- isolated neutral Mg–Os atom pair, lowest electronic state found, head-on collision, by centre-of-mass energy: scalar-relativistic Hartree-Fock (remark: not checked against measurements) distance of closest approach (at 300 eV) 0.775 Å, distance of closest approach (at 1000 eV) 0.546 Å, distance of closest approach (at 3000 eV) 0.3777 Å
- single gas-phase pair of neutral In atoms, lowest electronic state found, head-on collision, by centre-of-mass energy: scalar-relativistic r2SCAN (remark: not checked against measurements) distance of closest approach (at 1 eV) 2.123 Å, distance of closest approach (at 3 eV) 1.987 Å, distance of closest approach (at 10 eV) 1.758 Å, distance of closest approach (at 30 eV) 1.511 Å, distance of closest approach (at 100 eV) 1.236 Å, distance of closest approach (at 300 eV) 0.980 Å
- isolated neutral Ba–Os atom pair, lowest electronic state found, head-on collision, by centre-of-mass energy: scalar-relativistic MP2 (remark: not checked against measurements; lacks spin-orbit coupling, which matters here; far from CCSD(T), as second order isn't enough) distance of closest approach (at 1 eV) 1.860 Å, distance of closest approach (at 3 eV) 1.803 Å, distance of closest approach (at 10 eV) 1.671 Å
- isolated neutral Be–Sc atom pair, lowest electronic state found, head-on collision, by centre-of-mass energy: scalar-relativistic MP2 (remark: not checked against measurements; less sure, as one determinant describes the pair poorly) distance of closest approach (at 1 eV) 2.114 Å, distance of closest approach (at 3 eV) 1.668 Å, distance of closest approach (at 10 eV) 1.233 Å
- isolated neutral Rb–I atom pair, lowest electronic state found, head-on collision, by centre-of-mass energy: scalar-relativistic r2SCAN (remark: not checked against measurements) distance of closest approach (at 1000 eV) 0.698 Å, distance of closest approach (at 3000 eV) 0.4898 Å
- isolated neutral Ge–Cd atom pair, lowest electronic state found, head-on collision, by centre-of-mass energy: scalar-relativistic CCSD(T) (remark: not checked against measurements; a point of its curve is missing) distance of closest approach (at 1 eV) 2.050 Å
- isolated neutral F–Zr atom pair, lowest electronic state found, head-on collision, by centre-of-mass energy: scalar-relativistic CCSD(T) (remark: not checked against measurements) distance of closest approach (at 1000 eV) 0.4497 Å
- an isolated pair of neutral Tc and Sn atoms, lowest electronic state found, head-on collision, by centre-of-mass energy: scalar-relativistic PBE0 (remark: not checked against measurements) distance of closest approach (at 1000 eV) 0.703 Å, distance of closest approach (at 3000 eV) 0.504 Å
- an isolated pair of neutral Mg and Sb atoms, lowest electronic state found, head-on collision, by centre-of-mass energy: scalar-relativistic Hartree-Fock (remark: not checked against measurements) distance of closest approach (at 1000 eV) 0.528 Å
- isolated neutral Pb–Bi atom pair, lowest electronic state found, head-on collision, by centre-of-mass energy: scalar-relativistic ωB97M-V (remark: not checked against measurements; lacks spin-orbit coupling, which matters here) distance of closest approach (at 1 eV) 2.171 Å, distance of closest approach (at 3 eV) 2.065 Å, distance of closest approach (at 10 eV) 1.867 Å, distance of closest approach (at 30 eV) 1.630 Å, distance of closest approach (at 100 eV) 1.347 Å
- isolated neutral Mo–Te atom pair, lowest electronic state found, head-on collision, by centre-of-mass energy: scalar-relativistic r2SCAN (remark: not checked against measurements) distance of closest approach (at 1000 eV) 0.707 Å, distance of closest approach (at 3000 eV) 0.507 Å
- isolated neutral H–Mn atom pair, lowest electronic state found, head-on collision, by centre-of-mass energy: scalar-relativistic r2SCAN (remark: not checked against measurements) distance of closest approach (at 1000 eV) 0.1502 Å, distance of closest approach (at 3000 eV) 0.0733 Å
- isolated neutral Ar–I atom pair, lowest electronic state found, head-on collision, by centre-of-mass energy: scalar-relativistic LDA (remark: not checked against measurements) distance of closest approach (at 1 eV) 2.365 Å, distance of closest approach (at 3 eV) 2.113 Å, distance of closest approach (at 10 eV) 1.787 Å, distance of closest approach (at 30 eV) 1.473 Å, distance of closest approach (at 100 eV) 1.153 Å, distance of closest approach (at 300 eV) 0.859 Å
- an isolated pair of neutral H and Kr atoms, lowest electronic state found, head-on collision, by centre-of-mass energy: scalar-relativistic PBE0 (remark: not checked against measurements) distance of closest approach (at 1000 eV) 0.1728 Å, distance of closest approach (at 3000 eV) 0.0903 Å
- isolated neutral Be–Cs atom pair, lowest electronic state found, head-on collision, by centre-of-mass energy: scalar-relativistic r2SCAN (remark: not checked against measurements) distance of closest approach (at 1 eV) 2.358 Å, distance of closest approach (at 3 eV) 1.931 Å, distance of closest approach (at 10 eV) 1.512 Å, distance of closest approach (at 30 eV) 1.200 Å, distance of closest approach (at 100 eV) 0.861 Å, distance of closest approach (at 300 eV) 0.606 Å
- isolated neutral Sc–Lu atom pair, lowest electronic state found, head-on collision, by centre-of-mass energy: scalar-relativistic Hartree-Fock (remark: not checked against measurements) distance of closest approach (at 1000 eV) 0.607 Å, distance of closest approach (at 3000 eV) 0.4342 Å
- an isolated pair of neutral K and Pb atoms, lowest electronic state found, head-on collision, by centre-of-mass energy: scalar-relativistic ωB97M-V (remark: not checked against measurements) distance of closest approach (at 300 eV) 0.890 Å, distance of closest approach (at 1000 eV) 0.641 Å, distance of closest approach (at 3000 eV) 0.4487 Å
- isolated neutral Na–Ge atom pair, lowest electronic state found, head-on collision, by centre-of-mass energy: scalar-relativistic CCSD(T) (remark: not checked against measurements) distance of closest approach (at 1 eV) 1.934 Å, distance of closest approach (at 3 eV) 1.757 Å, distance of closest approach (at 10 eV) 1.449 Å, distance of closest approach (at 30 eV) 1.148 Å, distance of closest approach (at 100 eV) 0.881 Å, distance of closest approach (at 300 eV) 0.665 Å
- isolated neutral Mg–Ru atom pair, lowest electronic state found, head-on collision, by centre-of-mass energy: scalar-relativistic r2SCAN (remark: not checked against measurements) distance of closest approach (at 1000 eV) 0.504 Å, distance of closest approach (at 3000 eV) 0.3346 Å
- an isolated pair of neutral Cr and Co atoms, lowest electronic state found, head-on collision, by centre-of-mass energy: scalar-relativistic r2SCAN (remark: not checked against measurements) distance of closest approach (at 300 eV) 0.699 Å, distance of closest approach (at 1000 eV) 0.512 Å, distance of closest approach (at 3000 eV) 0.3546 Å
- an isolated pair of neutral Nb and Ir atoms, lowest electronic state found, head-on collision, by centre-of-mass energy: scalar-relativistic r2SCAN (remark: not checked against measurements; lacks spin-orbit coupling, which matters here) distance of closest approach (at 1 eV) 1.669 Å, distance of closest approach (at 3 eV) 1.629 Å, distance of closest approach (at 10 eV) 1.529 Å, distance of closest approach (at 30 eV) 1.379 Å, distance of closest approach (at 100 eV) 1.163 Å
- isolated neutral Ni–Pd atom pair, lowest electronic state found, head-on collision, by centre-of-mass energy: scalar-relativistic r2SCAN (remark: not checked against measurements) distance of closest approach (at 1 eV) 1.729 Å, distance of closest approach (at 3 eV) 1.650 Å, distance of closest approach (at 10 eV) 1.492 Å, distance of closest approach (at 30 eV) 1.292 Å, distance of closest approach (at 100 eV) 1.046 Å, distance of closest approach (at 300 eV) 0.820 Å
- isolated neutral Br–In atom pair, lowest electronic state found, head-on collision, by centre-of-mass energy: scalar-relativistic PBE0 (remark: not checked against measurements) distance of closest approach (at 1000 eV) 0.667 Å, distance of closest approach (at 3000 eV) 0.4716 Å
- isolated neutral Na–Pb atom pair, lowest electronic state found, head-on collision, by centre-of-mass energy: scalar-relativistic LDA (remark: not checked against measurements) distance of closest approach (at 300 eV) 0.788 Å, distance of closest approach (at 1000 eV) 0.552 Å, distance of closest approach (at 3000 eV) 0.3804 Å
- isolated neutral Ca–Nb atom pair, lowest electronic state found, head-on collision, by centre-of-mass energy: scalar-relativistic r2SCAN (remark: not checked against measurements) distance of closest approach (at 1 eV) 1.991 Å, distance of closest approach (at 3 eV) 1.829 Å, distance of closest approach (at 10 eV) 1.582 Å, distance of closest approach (at 30 eV) 1.336 Å, distance of closest approach (at 100 eV) 1.051 Å, distance of closest approach (at 300 eV) 0.811 Å
- an isolated pair of neutral Rh and Hg atoms, lowest electronic state found, head-on collision, by centre-of-mass energy: scalar-relativistic r2SCAN (remark: not checked against measurements) distance of closest approach (at 1000 eV) 0.746 Å, distance of closest approach (at 3000 eV) 0.548 Å
- isolated neutral H–Pd atom pair, lowest electronic state found, head-on collision, by centre-of-mass energy: scalar-relativistic LDA (remark: not checked against measurements) distance of closest approach (at 1 eV) 1.058 Å, distance of closest approach (at 3 eV) 0.995 Å, distance of closest approach (at 10 eV) 0.864 Å, distance of closest approach (at 30 eV) 0.699 Å, distance of closest approach (at 100 eV) 0.507 Å, distance of closest approach (at 300 eV) 0.3444 Å
- isolated neutral H–In atom pair, lowest electronic state found, head-on collision, by centre-of-mass energy: scalar-relativistic CCSD(T) (remark: not checked against measurements) distance of closest approach (at 1 eV) 1.229 Å, distance of closest approach (at 3 eV) 1.143 Å, distance of closest approach (at 10 eV) 0.968 Å, distance of closest approach (at 30 eV) 0.752 Å, distance of closest approach (at 100 eV) 0.521 Å, distance of closest approach (at 300 eV) 0.3526 Å
- an isolated pair of neutral Li and Hf atoms, lowest electronic state found, head-on collision, by centre-of-mass energy: scalar-relativistic PBE0 (remark: not checked against measurements) distance of closest approach (at 300 eV) 0.529 Å, distance of closest approach (at 1000 eV) 0.3453 Å, distance of closest approach (at 3000 eV) 0.2175 Å
- isolated neutral Na–Cs atom pair, lowest electronic state found, head-on collision, by centre-of-mass energy: scalar-relativistic PBE0 (remark: not checked against measurements) distance of closest approach (at 1 eV) 2.468 Å, distance of closest approach (at 3 eV) 2.119 Å, distance of closest approach (at 10 eV) 1.729 Å, distance of closest approach (at 30 eV) 1.378 Å, distance of closest approach (at 100 eV) 1.022 Å, distance of closest approach (at 300 eV) 0.772 Å
- isolated neutral In–Ba atom pair, lowest electronic state found, head-on collision, by centre-of-mass energy: scalar-relativistic LDA (remark: not checked against measurements) distance of closest approach (at 1000 eV) 0.736 Å, distance of closest approach (at 3000 eV) 0.531 Å
- an isolated pair of neutral Ar and Y atoms, lowest electronic state found, head-on collision, by centre-of-mass energy: scalar-relativistic Hartree-Fock (remark: not checked against measurements) distance of closest approach (at 1000 eV) 0.547 Å, distance of closest approach (at 3000 eV) 0.3738 Å